Calculated properties

1. In2Se3-oct on GeS: r²SCAN+rVV10 with HSE06 band edges (remark: unreliable, as it has next to no gap) conduction band step from GeS to In$_{2}$Se$_{3}$-oct -2.02 eV
2. Ir(001)–rock salt-type KBr(110) interface: r²SCAN+rVV10 metal–substrate distance 2.26 angstrom
3. trigonal La$_{2}$O$_{2}$S(01$\bar{1}$1) on top of trigonal La$_{2}$O$_{2}$Se(01$\bar{1}$1): r²SCAN+rVV10 with HSE06 band edges valence band step from La$_{2}$O$_{2}$Se to La$_{2}$O$_{2}$S -0.800 eV, conduction band step from La$_{2}$O$_{2}$Se to La$_{2}$O$_{2}$S 0.0214 eV
4. BaTa on amorphous Al2O3: r2SCAN (remark: a learned potential made the glass; this method failed a lab check: effective work function on HfO₂) metal gate effective work function 3.26 eV
5. hexagonal GaS(0001)/rhombohedral KErS$_{2}$(0001) stack: r²SCAN+rVV10 W$_{sep}$ 0.211 J m⁻², minimum distance across the interface d$_{min}$ 3.16 angstrom, interface dipole barrier 1.96 eV
6. Pm-3m Na3OCl(100) on P42/mnm TiO2(100): r²SCAN+rVV10 with HSE06 band edges valence band step from TiO$_{2}$ to Na$_{3}$OCl 0.704 eV, conduction band step from TiO$_{2}$ to Na$_{3}$OCl 0.991 eV
7. interface of GaP$_{0.6875}$Sb$_{0.3125}$ with GaAs (substrate: GaAs(001)): HSE06 with spin–orbit coupling valence band step from GaAs to GaP$_{0.6875}$Sb$_{0.3125}$ 0.169 eV, calculated bandgap of GaAs 1.30 eV
8. FeB-type YPt (Pnma): r2SCAN mean atomic volume 22 Å^3/atom
9. hexagonal Cr$_{2}$AlC(0001) on top of orthorhombic AlGaN$_{2}$(100) [wurtzite (11-20)]: r²SCAN+rVV10 with HSE06 band edges (remark: this method failed a lab check: a barrier's change between two metals on one substrate) barrier height Φ$_{Bn}$ 2.12 eV, barrier height Φ$_{Bp}$ 2.27 eV
10. hexagonal Ti(0001)/hexagonal Si$_{3}$N$_{4}$(10$\bar{1}$0) stack: r²SCAN+rVV10 minimum distance across the interface d$_{min}$ 2.16 angstrom, interface dipole barrier -0.416 eV
11. P63/mmc WS2(0001) on C2/m BaBiO3(20-1): r²SCAN+rVV10 W$_{sep}$ 0.274 J m⁻², minimum distance across the interface d$_{min}$ 3.19 angstrom, interface dipole barrier 0.745 eV
12. hexagonal Zr(0001)/trigonal HfS$_{2}$(0001) stack: r²SCAN+rVV10 (remark: this method failed a lab check: work of separation) W$_{sep}$ 2.02 J m⁻²
13. R-3m TlBiTe2(0001) on P21/m Zn3Mo2O9(001): r²SCAN+rVV10 with HSE06 band edges valence band step from Zn$_{3}$Mo$_{2}$O$_{9}$ to TlBiTe$_{2}$ 2.68 eV, conduction band step from Zn$_{3}$Mo$_{2}$O$_{9}$ to TlBiTe$_{2}$ -1.53 eV
14. Er2Ir6B (Fm-3m): PBEsol formation energy per atom -0.7 eV atom⁻¹
15. Rh(111)–MoS$_{2}$ monolayer interface: r²SCAN+rVV10 with HSE06 band edges (remark: this method failed a lab check: a barrier's change between two contacts, against spectra) barrier height Φ$_{Bn}$ 0.869 eV, barrier height Φ$_{Bp}$ 1.21 eV
16. trigonal La$_{2}$O$_{3}$(0001)/cubic CdTe(100) stack: r²SCAN+rVV10 W$_{sep}$ 0.447 J m⁻², minimum distance across the interface d$_{min}$ 2.27 angstrom, interface dipole barrier -0.889 eV
17. cubic CdF$_{2}$(111) on top of hexagonal MoSe$_{2}$(0001): r²SCAN+rVV10 with HSE06 band edges valence band step from MoSe$_{2}$ to CdF$_{2}$ -3.76 eV, conduction band step from MoSe$_{2}$ to CdF$_{2}$ 0.0619 eV
18. cubic ZnS(111)A/trigonal HfS$_{2}$(0001) stack: r²SCAN+rVV10 minimum distance across the interface d$_{min}$ 2.56 angstrom
19. cubic ZrN(100) on top of rock-salt LiF(100): r²SCAN+rVV10 with HSE06 band edges (remark: this method failed a lab check: a barrier's change between two metals on one substrate) barrier height Φ$_{Bn}$ 4.15 eV, barrier height Φ$_{Bp}$ 7.69 eV
20. hexagonal Co(10$\bar{1}$1)/orthorhombic PtGe(001) stack: r²SCAN+rVV10 W$_{sep}$ 3.08 J m⁻², minimum distance across the interface d$_{min}$ 2.31 angstrom, contact potential V$_{c}$ 0.243 eV
21. PbHg4Zn4Sn3O16 (P2): r2SCAN mean atomic volume 13 Å^3/atom
22. Y/amorphous Al$_{2}$O$_{3}$ interface: r2SCAN (remark: a learned potential made the glass) vacuum WF of the gate electrode with the dielectric removed 3.01 eV
23. ErIrB4 (Pbam): r2SCAN D$_{calc}$ 11.05 g/cm3, formation energy with respect to competing phases -21 meV atom⁻¹, density of states at the Fermi level 0.18 per eV per atom
24. orthorhombic PdSi(101)/cubic ZnS(110) stack, lattice match 2: r²SCAN+rVV10 (remark: this method failed a lab check: work of separation) W$_{sep}$ 0.728 J m⁻²
25. Ti5SnN2 (Cmmm): r2SCAN D$_{calc}$ 5.76 g/cm3, cohesive energy per atom 5.70 eV atom⁻¹, density of states at the Fermi level 0.581 per eV per atom
26. Hf6ZnAl (Fm-3m), partner: MgO(001), face: (0 0 1): r²SCAN+rVV10 r2SCAN+rVV10 work of adhesion to MgO(001) 2.26 J m⁻², r2SCAN+rVV10 wetting ratio with MgO(001) 0.52
27. cubic NaBr(100) on top of orthorhombic TlI(001): r²SCAN+rVV10 with HSE06 band edges valence band step from TlI to NaBr -1.35 eV, conduction band step from TlI to NaBr 1.74 eV
28. monoclinic ZrO$_{2}$(110)/thortveitite-type In$_{2}$Si$_{2}$O$_{7}$(110) stack: r²SCAN+rVV10 W$_{sep}$ 1.58 J m⁻², minimum distance across the interface d$_{min}$ 2.10 angstrom, interface dipole barrier -1.04 eV
29. delafossite PtCoO$_{2}$(01$\bar{1}$2) on top of rhombohedral CuAlO$_{2}$(01$\bar{1}$2): r²SCAN+rVV10 with HSE06 band edges (remark: this method failed a lab check: a barrier's change between two metals on one substrate) barrier height Φ$_{Bn}$ 2.13 eV, barrier height Φ$_{Bp}$ 1.37 eV
30. cubic LiCl(100) on top of monoclinic SrSiO$_{3}$(11$\bar{1}$): r²SCAN+rVV10 with HSE06 band edges valence band step from SrSiO$_{3}$ to LiCl 0.303 eV, conduction band step from SrSiO$_{3}$ to LiCl 1.74 eV
31. cubic KCl(100)/rhombohedral Ca$_{2}$AsI(0001) stack, lattice match 2: r²SCAN+rVV10 W$_{sep}$ 0.115 J m⁻², minimum distance across the interface d$_{min}$ 3.43 angstrom, interface dipole barrier -0.0540 eV
32. interface of In$_{0.6875}$Al$_{0.3125}$P with Zn$_{0.75}$Mg$_{0.25}$S$_{0.25}$Se$_{0.75}$ (substrate: Ge(110)): HSE06 with spin–orbit coupling valence band step from Zn$_{0.75}$Mg$_{0.25}$S$_{0.25}$Se$_{0.75}$ to In$_{0.6875}$Al$_{0.3125}$P 0.798 eV, calculated bandgap of In$_{0.6875}$Al$_{0.3125}$P 2.00 eV, calculated bandgap of Zn$_{0.75}$Mg$_{0.25}$S$_{0.25}$Se$_{0.75}$ 2.71 eV